Simulation summary

Compound  Symmetry  System  Method  Workfunction [eV]
Zn₁₁Gd₃  Immm, #71  (011) surface  r2SCAN  3.96